Calculated properties

the reaction CH3CHOH* → CH3CHO* + H* on Co(0001)
functional: rev-vdW-DF2
O-H distance in the transition state (breaking bond): 1.35 Å
magnitude of the transition state's imaginary frequency (rigid slab): 1292 cm-1
net Bader charge on the adsorbate in the transition state: -0.43 e
zero-point correction to the forward barrier: -0.24 eV

amorphous SiO2 with 4.1 OH per nm², O atom (in a molecule with no bond to the surface; bonded to C; one of 6 alike) of intact adsorbed dicobalt hexacarbonyl tert-butylacetylene, coverage 0.69 per nm²
functional: PBEsol ΔSCF on r2SCAN+rVV10 geometries
remark: not checked against measurements; one small patch, and a learned potential made the glass; the surface is metastable, as it has a lower form
core-level O 1s binding-energy shift (relative to O bonded to C in gaseous CCTBA): -0.59 eV